| formula | symmetry | method | remark | ΔH_mix relative to GeO2 (P3221) and SiO2 (P3221) [meV atom⁻¹] |
|---|---|---|---|---|
| Si2GeO6 | C2, no. 5 | RPBE | doubtful: it includes the strain energy of another functional's geometry | 14.73 |